Calculated properties

Formula	Symmetry	System	Theory	Remark	Result
B-Nb2O5	C2/c	Cr on Nb's site	r²SCAN	-	local magnetic moment on the Cr atom in charge state -2, within its PAW sphere 2.54 Bohr magnetons
GaN	-	Cr interstitial	r²SCAN	a lower state may be missing	local magnetic moment on the Cr atom in charge state +1, within its PAW sphere 3.49 Bohr magnetons; local magnetic moment on the Cr atom in charge state 0, within its PAW sphere 3.02 Bohr magnetons
B-Ta2O5	C2/c	Cr on Ta's site	r²SCAN	-	local magnetic moment on the Cr atom in charge state -2, within its PAW sphere 2.58 Bohr magnetons